According to GGA-PBE, NiFe(11-20) surface (space group P-6m2) (film 6.2 angstroms in thickness) has a magnetization M of 1.8 μB per atom.